Computed values

When cesium bismuth copper sulfide (Cs3Bi2Cu3S6) (P2/c) is calculated with r²SCAN, the computed minimum direct band gap is 0.57 eV.

We ran HSE06 on Sr4Y4Mn2Fe3Zr3O24 (Cc) and found that its computed minimum direct band gap is 2.49 eV, its density ρ is 5.61 g/cm^3 and its decomposition energy ΔEd (compound minus competing phases) is 61 meV per atom.

When barium gallium titanium oxide (BaGa2TiO6) (R3m) is calculated with r²SCAN, the computed minimum direct band gap is 2.06 eV.

When AlPO4 (Fd-3m) is calculated with HSE06, the computed minimum direct band gap is 6.77 eV.

We ran r²SCAN on vanadyl phosphate (VPO5) (Pmmn) (spin-paired calculation) and found that its computed minimum direct band gap is 1.55 eV.

When YbSiBr6 (P-31m) is calculated with r2SCAN+rVV10, the computed minimum direct band gap is 0.30 eV.

We ran HSE06 on Ge2ON2 (Pnnm) and found that its computed minimum direct band gap is 4.04 eV and its computed band gap with SOC is 4.04 eV.

We ran HSE06 on In2F3 (C2/m) and found that its computed minimum direct band gap is 2.63 eV.

When MgSb2S4 (C2/m) is calculated with HSE06, the computed minimum direct band gap is 2.47 eV.

When MgBe8C3N2 (P-3m1) is calculated with r²SCAN, the computed minimum direct band gap is 4.13 eV.

We ran HSE06 on lead ytterbium tin telluride (PbYbSnTe3) (P3m1) and found that its computed minimum direct band gap is 1.07 eV.

We ran r2SCAN+U+rVV10 on iron tungsten chloride (FeWCl6) (Pmma) and found that its computed minimum direct band gap is 1.26 eV.